Calculated properties

| crystal | symmetry | case | functional | result |
|---|---|---|---|---|
| WMo3Se4S4 | P3m1 | (0001) slab, top layer S, then Mo, S and Se, from the bulk band edges | r2SCAN+rVV10 | valence band maximum below the vacuum level 5.3 eV |
| Na2B12H12 | P2_1/c | neutral vacancy on the H sublattice (V_H), 4e site (0.0, 0.05, 0.62), under H-rich conditions | r²SCAN | E_f (unrelaxed) 2.15 eV; ΔM_net 1 Bohr magnetons |